Simulation summary

crystal & space group & system & functional & result \\
\hline
2H-YCuO2 & P63/mmc & -1.6% biaxial strain in the (10-10) plane & PET-OMat-S (machine-learned potential) & energy relative to the unstrained structure 6.871 meV/atom; mean in-plane stress (negative in compression) -4.426 GPa \\
As1 Au1 K1 Na1 & #40 & - & HSEsol+SOC & calculated lowest direct bandgap 1.277 eV; reciprocal of the direction-averaged inverse hole effective mass 0.634 mₑ; GH 7.31 GPa; isotropic Young's modulus in the Voigt–Reuss–Hill (VRH) scheme 20.14 GPa; Poisson's ratio νH in the Hill approximation 0.378; polycrystalline longitudinal sound velocity 2.627 km/s \\